r2SCAN+rVV10 run on Ta adatom on Al(110) finished: distance to the closest Al atom at the transition state for the easiest surface hop = 2.50 Å, saddle-point height over the outermost atom of the clean surface, lowest-energy hopping path = 1.83 Å, size of the adatom's Hirshfeld spin moment at the activated state of the easiest hop = 1.67 μB